First-principles data

PBEsol on r2SCAN geometries gives dissolved Cr in Ti5Si3 [P63/mcm] (chemical potentials bounded by the elemental phases or spontaneous vacancy formation, competing compounds not considered) (remark: the same calculation in r2SCAN missed its lab check) an equilibrium activation energy of diffusion by Ti vacancies, from its most stable site (Ti-rich) of 6.06 eV and an equilibrium activation energy of diffusion by Ti vacancies, from its most stable site (Si-rich) of 4.72 eV. PBEsol on r2SCAN geometries gives dissolved Sc in TiSi2 [Cmcm] (rich limits set by the pure elements or spontaneous vacancies, ignoring other compounds) (remark: the same calculation in r2SCAN missed its lab check; this route is in doubt) an equilibrium activation energy of diffusion by Ti vacancies, from its most stable site (Ti-rich) of 8.36 eV and an equilibrium activation energy of diffusion by Ti vacancies, from its most stable site (Si-rich) of 5.95 eV.